Computed values

Within rev-vdW-DF2, a 6-layer stack of BN in Ab Ca Ab Bc Ca Ab stacking (stacking listed bottom to top, anions in uppercase) (remark: not checked against measurements; this method probably binds layers somewhat too strongly) is found to have an interlayer adhesion energy per interface of 21.42 meV Å⁻². α-In2Se3-structured In2S3 bilayer, back to back with the fourfold sides outermost, AbBcA BaCcB → AbBcA CbAaC sliding (biaxially strained by -4%, stacking written from the bottom layer up, anion sites capitalized) was studied in optB86b-vdW (remark: not checked against measurements; a layer's own planes slip at some shifts, so it may keep its form only by symmetry; this method probably binds layers somewhat too strongly), where its interlayer binding energy equals 20.06 meV Å⁻². multilayer MoS2 (layers: 5, stacking: AbA CaC AcA CaC AbA) (stacking listed bottom to top, anions in uppercase) was studied in optB86b-vdW (remark: not checked against measurements; this method probably binds layers somewhat too strongly), where its interlayer adhesion energy per interface equals 25.28 meV Å⁻². Within DFT (LDA), a bilayer of PtSSe (S-Pt-Se from the bottom) on SnS2 sliding from AbC AbC to AbC BcA stacking (sites lettered from the bottom, anions in capitals, strained to a common lattice) (remark: not checked against measurements; the LDA lacks long-range dispersion) is found to have a binding energy between the layers in AbC AbC stacking of 14.68 meV Å⁻². AbA/BcB/AbA/BaB-stacked 4L MoSe2 (stacking listed bottom to top, anions in uppercase) was studied in optB86b-vdW (remark: not checked against measurements; sensitive to the choice of valence shells), where its interlayer adhesion energy per interface equals 25.10 meV Å⁻². Within DFT (LDA), a stack of 6 WS2 monolayers in AbA/BcB/AbA/BcB/CaC/BcB order from the bottom (stacking listed bottom to top, anions in uppercase) (remark: not checked against measurements; the LDA lacks long-range dispersion) is found to have an interlayer adhesion energy per interface of 12.10 meV Å⁻². a bilayer of PtSSe (S-Pt-Se from the bottom) on GaS sliding from AbbA BcA to AbbA CaB stacking (registry given bottom first, anions in caps, strained to a shared lattice constant a) was studied in optB86b-vdW (remark: not checked against measurements; sensitive to the choice of valence shells), where its interlayer binding energy (in AbbA BcA stacking) equals 21.11 meV/Å², its sliding barrier out of AbbA BcA stacking equals 21.26 meV per unit cell, its sliding barrier per area (out of AbbA BcA stacking) equals 1.886 meV/Å², its sliding barrier relative to AbbA CaB stacking equals 16.72 meV per unit cell and its peak interlayer shear stress (out of AbbA BcA stacking) equals 450 MPa. Within rev-vdW-DF2, a parallel bilayer of GeI2 sliding from AbC AbC to AbC BcA stacking (sites lettered from the bottom, anions in capitals) (remark: not checked against measurements; sensitive to the choice of valence shells) is found to have a binding energy between the layers in AbC AbC stacking of 13.70 meV Å⁻², a sliding barrier starting from the AbC AbC stacking configuration of 19.03 meV per unit cell, a ΔEb/A for sliding out of AbC AbC stacking of 1.228 meV Å⁻², an energy barrier for sliding out of AbC BcA stacking of 13.99 meV per unit cell and a peak interlayer shear stress out of AbC AbC stacking of 248 MPa. Within optB86b-vdW, an antiparallel bilayer of GaSe-type AlS on GaS sliding from AbbA BaaB to AbbA CbbC stacking (registry given bottom first, anions in caps, strained to a shared lattice constant a) (remark: not checked against measurements; this method probably binds layers somewhat too strongly) is found to have an interlayer binding energy (in AbbA BaaB stacking) of 19.32 meV/Å², a sliding barrier out of AbbA BaaB stacking of 12.83 meV per unit cell, a sliding barrier per area (out of AbbA BaaB stacking) of 1.158 meV/Å² and an energy barrier for interlayer sliding away from AbbA CbbC stacking of 11.98 meV per unit cell. a single sheet of AlSe in the GaSe structure type on a polar single sheet of Ga2Se3 in the α-In2Se3 structure type (1×1 over 1×1 cells, lattice matched by straining the polar layer, polar layer's dipole directed away from GaSe-type AlSe at its sixfold side) was studied in rev-vdW-DF2 (remark: not checked against measurements; sensitive to the choice of valence shells), where its interlayer binding energy equals 17.15 meV Å⁻² and its interlayer spacing d (between the facing atomic planes) equals 3.170 Å. Within rev-vdW-DF2, a parallel bilayer of Bi2Se3 sliding from AbCaB CaBcA to AbCaB AbCaB stacking (stacking listed bottom to top, anions in uppercase) (remark: not checked against measurements; sensitive to the choice of valence shells) is found to have an interlayer binding energy (in AbCaB CaBcA stacking) of 20.02 meV/Å², a sliding barrier (out of AbCaB CaBcA stacking) of 51.10 meV per unit cell, a sliding barrier per area (out of AbCaB CaBcA stacking) of 3.441 meV/Å², a sliding barrier (out of AbCaB AbCaB stacking) of 10.29 meV per unit cell and a peak interlayer shear stress (out of AbCaB CaBcA stacking) of 650 MPa. a PtSSe/PtSe2 van der Waals bilayer sliding from AbC AcB to AbC BaC stacking, upper PtSSe layer with S facing PtSe2, Se facing vacuum and Pt in between (registry given bottom first, anions in caps, strained to a shared lattice constant a) was studied in optB86b-vdW (remark: not checked against measurements; sensitive to the choice of valence shells), where its E_bind in the AbC BaC configuration equals 25.62 meV Å⁻², its Eb for sliding out of AbC BaC stacking equals 36.30 meV per unit cell, its area-normalised sliding barrier from the AbC BaC stacking equals 3.119 meV Å⁻², its Eb for sliding out of AbC AcB stacking equals 23.33 meV per unit cell and its max. interlayer shear stress τ_max leaving AbC BaC stacking order equals 705 MPa. a 4-layer stack of MoSi2N4 in AbBcBbA BcCaCcB CaAbAaC BcCaCcB stacking (stacking listed bottom to top, anions in uppercase) was studied in optB86b-vdW (remark: not checked against measurements; this method probably binds layers somewhat too strongly), where its interlayer adhesion energy per interface equals 26.88 meV Å⁻². Within rev-vdW-DF2, a stack of α-In2Se3-type Ga2Se3 (fourfold side up), α-In2Se3-type Ga2Se3 (fourfold side down) and α-In2Se3-type Ga2Se3 (fourfold side down) (bottom to top) in AcBbA BcCaB CaAbC stacking (stacking listed bottom to top, anions in uppercase) (remark: not checked against measurements; rough, as the gap is nearly or fully closed; sensitive to the choice of valence shells) is found to have an interlayer adhesion energy per interface of 16.61 meV Å⁻². monolayer GaS on a polar monolayer of α-In2Se3-type Ga2Te3 (2×2 on √3×√3 cells, rotated by 30°, the polar layer strained to fit, the polar layer's dipole away from GaS, which lies on its sixfold side) was studied in optB86b-vdW (remark: not checked against measurements; sensitive to the choice of valence shells), where its interlayer binding energy equals 16.17 meV Å⁻² and its interlayer spacing d (between the facing atomic planes) equals 3.510 Å. Within optB86b-vdW, a bilayer of WSSe (S-W-Se from the bottom) on WSSe (Se-W-S from the bottom) sliding from AbA BcB to AbA CaC stacking (at -4% biaxial strain, sites lettered from the bottom, anions in capitals) (remark: not checked against measurements; sensitive to the choice of valence shells) is found to have an interlayer binding energy of 25.58 meV Å⁻², a barrier height along the sliding path of 13.58 meV per unit cell, a sliding energy barrier per unit area of 1.629 meV Å⁻² and a maximum shear stress along the interlayer sliding path of 460 MPa.